Task: estimate the r2SCAN meta-GGA result for IrN₃Sr₃ (space group P6₃/m, no. 176).
Answer: bulk modulus K 74 GPa

Task: estimate the r²SCAN+rVV10 result for AlIn₂Sb₃ (space group Imm2, no. 44).
Answer: bulk modulus K 50 GPa

Q: What does r2SCAN meta-GGA give for Hf₃MoN₄ (space group Pm-3m, no. 221) (spin polarisation off)?
A: The bulk modulus K is 293 GPa.

Task: estimate the r2SCAN meta-GGA result for OSZn₂ (space group I-42d, no. 122).
Answer: bulk modulus K 108 GPa